At the r²SCAN level, Pd5CdS (P4/mmm) shows a total magnetic moment per atom of 0.00 μ_B/atom.
According to GGA-PBEsol, Nb2ReB2 (P4/mbm) has a total magnetic moment per atom of 0.00 μ_B/atom.
At the vdW-DF-cx level, 1T-rhodium ditelluride (P-3m1) shows a total magnetic moment per atom of 0.00 μ_B/atom.
According to r²SCAN, Ta3Mo3N4 (Cm) has a total magnetic moment per atom of 0.00 μ_B/atom.
At the r²SCAN+U level, tungsten trioxide (P63/m) shows a total magnetic moment per atom of 0.00 μ_B/atom.
At the GGA-PBEsol level, zirconium silicon selenide (P4/nmm) shows a total magnetic moment per atom of 0.00 μ_B/atom.
According to r²SCAN+rVV10, CsMo2O6 (R3m) (remark: the magnetic order is undecided) has a total magnetic moment per atom of 0.00 μ_B/atom.
At the r²SCANh level, La(N3)F2 (P21/m) shows a total magnetic moment per atom of 0.00 μ_B/atom.
According to r²SCAN, Na3Fe2CoAs3 (Pmmn) has a total magnetic moment per atom of 0.00 μ_B/atom.
According to r²SCAN, zinc silicate-III has a total magnetic moment per atom of 0.00 μ_B/atom.
At the r²SCAN level, Li3Al (Pm-3m) shows a total magnetic moment per atom of 0.00 μ_B/atom.
According to r²SCAN, KMoO3 (Pm-3m) (remark: the magnetic order is undecided) has a total magnetic moment per atom of 0.03 μ_B/atom.
According to r²SCAN, Ta2Mn3Ge (P63/mmc) has a total magnetic moment per atom of 0.00 μ_B/atom.
According to r²SCAN, In5Mo2S4 (R-3m) has a total magnetic moment per atom of 0.00 μ_B/atom.
At the r²SCAN level, TlBaTiNbO6 (R3m) shows a total magnetic moment per atom of 0.00 μ_B/atom.
According to r²SCAN, WRe2C (P3m1) has a total magnetic moment per atom of 0.00 μ_B/atom.
At the r²SCAN level, nickel hexacyanoplatinate (Fm-3m) shows a total magnetic moment per atom of 0.00 μ_B/atom.
At the rev-vdW-DF2 level, C3F (R-3m) shows a total magnetic moment per atom of 0.00 μ_B/atom.
At the r²SCAN+U level, SrLaMoTcO6 (Pc) shows a total magnetic moment per atom of 0.00 μ_B/atom.
At the r²SCAN+U level, Mn2CrTi2O8 (P1) (remark: the magnetic order is undecided) shows a total magnetic moment per atom of 0.23 μ_B/atom.
At the PBE0 level, Cs2LiTaO4 (Pm-3n) shows a total magnetic moment per atom of 0.00 μ_B/atom.
According to r²SCAN+D4, Sc2ZrN2 (P-3m1) has a total magnetic moment per atom of 0.00 μ_B/atom.
According to r²SCAN, Li2Ag3 (I4/mmm) has a total magnetic moment per atom of 0.00 μ_B/atom.
According to r²SCAN, Ge2TeSe (R-3m) has a total magnetic moment per atom of 0.00 μ_B/atom.
At the r²SCAN level, InGaAl2S4 (I422) shows a total magnetic moment per atom of 0.00 μ_B/atom.
According to r²SCAN, Bi2ZnO6 (P42/mnm) has a total magnetic moment per atom of 0.00 μ_B/atom.
At the r²SCAN+rVV10 level, Be2SiS4 (I-42m) shows a total magnetic moment per atom of 0.00 μ_B/atom.
According to r²SCAN, MgRu2Ir3 (Pmn21) has a total magnetic moment per atom of 0.00 μ_B/atom.
At the r²SCAN level, δ-zirconium dihydride shows a total magnetic moment per atom of 0.00 μ_B/atom.
According to r²SCAN+rVV10, Rb3Cu5Se5 (Cmcm) has a total magnetic moment per atom of 0.00 μ_B/atom.
According to r²SCAN+rVV10, BaCdTe2 (P3m1) has a total magnetic moment per atom of 0.00 μ_B/atom.
At the r²SCAN+U level, Mg13Ni10O24 (P-1) (remark: the magnetic order is undecided) shows a total magnetic moment per atom of 0.21 μ_B/atom.